Computed values

When the Σ3 (111)[11̄0] symmetric tilt CSL boundary in CsCl-type RuAl with Ru substituted by S (one impurity atom per 0.62 nm²) is calculated with PBEsol (remark: not checked against measurements), the energy of the solute at its most stable segregation site minus that on a substitutional site in bulk RuAl is -1.39 eV.

We ran r2SCAN on Mn substituting for Ru at the coincidence interface of RuAl(110) with N-terminated TiN(111) (one solute atom per 1.64 nm², matched at 13:21 surface cells, rotated by 11.3°, TiN strained by 1.7% and -1.2%) (remark: not checked against measurements; an idealized interface, with no sites tried inside the TiN) and found that its energy of the solute at its most stable segregation site minus that on a substitutional site in bulk RuAl is -0.77 eV.